| Crystal | Symmetry | System | Functional | Remark | Result |
|---|---|---|---|---|---|
| nickel phosphorus triselenide (NiPSe3) | R-3 | two-dimensional (2D) nanosheet, layer count 2 | PBEsol+DMFT | not the ground state | largest lasting moment of a d shell in the paramagnet 1.802 μB; largest instantaneous moment of a d shell 1.868 μB |
| Ti6CuZn | P4/mmm | Ag(Cu) center, 1 out of 4 | HISS | - | density of states within about 0.4 eV of the Fermi level 0.840 states/eV per atom |
| Ca6ZrSe8 | Fm-3m | V(Se)⁰ center (5-fold site), periodic cell with 30 atoms | r2SCAN+D3(BJ) | doubtful: the moment doesn't fit the electron count, so bands are partly filled on this k-mesh | net spin moment of the cell 1.661 μB; largest spin moment on one atom 0.253 μB |
| MoCoNi2 | Cmcm | (001) surface, 4.1 Å film | HSE06 | - | work function 5.05 eV |
| Nb12Pd3In | Pmmm | - | r2SCAN-L | - | density of states within about 0.4 eV of the Fermi level 1.097 states/eV per atom |
| TiGeO4 | Cm | neutral H interstitial, 36-atom cell | r2SCAN+rVV10 | - | net spin moment of the cell 1 μB; largest spin moment on one atom 0.184 μB |
| (11-20)-oriented ScTlGeCl6 surface | P312 | slab thickness = 13.4 Å | HSE06 | - | ionization potential 7.39 eV |
| platinum (Pt) | I4/mmm | (1 1 0) facet, slab thickness = 16.6 Å | HSE06 | - | density of states within about 0.2 eV of the Fermi level 0.920 states/eV per atom |
| Ti4AgAu3Zn8 | I4/mmm | - | SOGGA | doubtful: it includes the strain energy of another functional's geometry | formation energy -0.19 eV/atom |
| Rb2CaZn2Se4 | C2/m | - | HSE06 | - | volume 28.6 Å³/atom |
| (0 1 0)-oriented Ga3NAsSb surface | Imm2 | slab thickness = 7.8 Å | MACE-MPA-0 (machine-learned potential) | - | surface energy 0.27 J/m2 |
| MgLaPd2Zn | I-4m2 | - | PBEsol | - | formation energy -0.63 eV/atom |
| WFe4Zn | F-43m | V(Fe)⁰ center, 24-atom supercell, referenced to the pure elements | OFR2 | doubtful: it includes the strain energy of another functional's geometry | formation energy 2.04 eV |
| Ti5In2Sn | I4/mmm | V(Sn)⁰ center, 40-atom supercell, referenced to the pure elements | HSE06 | doubtful: it includes the strain energy of another functional's geometry | formation energy 5.08 eV |
| TiCo2Se3 | P21/m | sheet, 1 layer | rVV10 | - | spin polarisation near the Fermi level -61.59 %; largest spin moment on one atom 1.547 μB |
| rock-salt ScAs | Fm-3m | (001) surface, 10.8 Å film | SOGGA | - | density of states within about 0.2 eV of the Fermi level 0.143 states/eV per atom |